First-principles data

Q: What does r2SCAN on HSE06 geometries give for Sb on N's site in wurtzite AlN [P63mc] (charge +1, spin 1/2, about C3v symmetry, nucleus: Al with 4 N at 1.85 to 1.95 Å and 1 Al at 2.61 Å, 4.73 Å from the atom with the most spin, mean of 3 alike) (remark: the isotropic part lacks core polarization)?
A: The isotropic ²⁷Al HFCC is 9.40 MHz and the axial part b of the aluminum-27 hyperfine interaction (A∥ = A_iso + 2b) is 1.70 MHz.

Q: What does r2SCAN on HSE06 geometries give for a C(i)-Al(C) pair in C [Fd-3m, No. 227] (charge -2, spin 1/2, about Cs symmetry, nucleus: Al with 5 C at 1.80 to 2.04 Å, part of the defect, 2.4 Å from the atom with the most spin) (remark: the isotropic part lacks core polarization)?
A: The isotropic ²⁷Al HFCC is 5.17 MHz and the axial part b of the aluminum-27 hyperfine interaction (A∥ = A_iso + 2b) is 1.09 MHz.

Q: What does r2SCAN on HSE06 geometries give for Ta(i) in α-Al2O3 [R-3c, No. 167] (charge +1, spin 1, about S6 symmetry, nucleus: Al with 6 O at 1.79 to 2.23 Å, 2.3 Å from the atom with the most spin, mean of 2 alike) (remark: the isotropic part lacks core polarization)?
A: The isotropic ²⁷Al HFCC is -26.1 MHz and the axial part b of the aluminum-27 hyperfine interaction (A∥ = A_iso + 2b) is 0.24 MHz.

Task: estimate the DD-PBE0 on HSE06 geometries result for Al on Mg's site next to N on O's site in MgO [Fm-3m] (charge +1, spin 1/2, about C2v symmetry, nucleus: Al with 5 O at 1.95 to 1.99 Å and 1 N at 1.98 Å, part of the defect, 1.98 Å from the atom with the most spin) (remark: the isotropic part lacks core polarization).
Answer: isotropic ²⁷Al HFCC -26.8 MHz and axial part b of the aluminum-27 hyperfine interaction (A∥ = A_iso + 2b) 0.62 MHz

Q: What does DD-PBE0 on HSE06 geometries give for a Sb(Sn)-Al(Sn) pair in rutile SnO2 [P42/mnm, No. 136] (charge +1, spin 1/2, about C1 symmetry, nucleus: Al with 6 O at 1.85 to 2.12 Å, part of the defect, 2.12 Å from the atom with the most spin) (remark: the isotropic part lacks core polarization)?
A: The isotropic ²⁷Al HFCC is -11.9 MHz and the axial part b of the aluminum-27 hyperfine interaction (A∥ = A_iso + 2b) is 0.92 MHz.

Task: estimate the DD-PBE0 on HSE06 geometries result for a B(Si)-Al(Si) pair in sinoite (Si2N2O) (charge -1, spin 1/2, about C1 symmetry, nucleus: Al with 1 O at 1.71 Å and 3 N at 1.80 to 1.90 Å, part of the defect, 1.9 Å from the atom with the most spin) (remark: the isotropic part lacks core polarization).
Answer: isotropic ²⁷Al HFCC -25.4 MHz and axial part b of the aluminum-27 hyperfine interaction (A∥ = A_iso + 2b) 0.36 MHz

Q: What does PBEsol on HSE06 geometries give for a B(C)-Al(Si) pair in 4H-SiC (4H polytype, charge +1, spin 1/2, on the hexagonal site of Si and the quasi-cubic site of C, about Cs symmetry, nucleus: Al with 3 C at 1.93 Å and 1 B at 2.38 Å, part of the defect, 2.38 Å from the atom with the most spin) (remark: this charge is never the stable one; probably depends on the cell's size; the isotropic part lacks core polarization)?
A: The isotropic ²⁷Al HFCC is -4.87 MHz and the axial part b of the aluminum-27 hyperfine interaction (A∥ = A_iso + 2b) is 0.82 MHz.

Task: estimate the r2SCAN on HSE06 geometries result for an Al(Zr)-Al(Zr) pair in m-ZrO2 (charge -1, spin 1/2, about C1 symmetry, nucleus: Al with 4 O at 1.84 to 1.88 Å, part of the defect, 2.65 Å from the atom with the most spin) (remark: this charge is never the stable one; the isotropic part lacks core polarization).
Answer: isotropic ²⁷Al HFCC -12.4 MHz and axial part b of the aluminum-27 hyperfine interaction (A∥ = A_iso + 2b) 0.38 MHz

Task: estimate the HSE result for a H(i)-Al(Hf) pair in polar orthorhombic HfO2 [Pca21, No. 29] (charge -1, spin 1/2, about C1 symmetry, nucleus: Al with 6 O at 1.87 to 2.04 Å, part of the defect, 3.9 Å from the atom with the most spin) (remark: this charge is never the stable one; the electron may be partly the host's own; the isotropic part lacks core polarization).
Answer: isotropic ²⁷Al HFCC 1.23 MHz and axial part b of the aluminum-27 hyperfine interaction (A∥ = A_iso + 2b) 0.35 MHz